DFT-HSE06 run on Al3 Cu7 [Cm, monoclinic] finished: calculated VBM–CBM gap = 0.00 eV
HSEsol run on cubic HfO2 [Fm-3m] finished: calculated VBM–CBM gap = 5.35 eV; vs measured: HfO2 (phase not stated): band gap 5.68 eV (approximate value)
DFT-HSE06 run on Sc2 Si1 Zn3 [Fmmm, orthorhombic] finished: calculated VBM–CBM gap = 0.00 eV
DFT (LDA) run on C14H14B2N2O12Pt [P-1], at 1.5 GPa finished: calculated VBM–CBM gap = 1.18 eV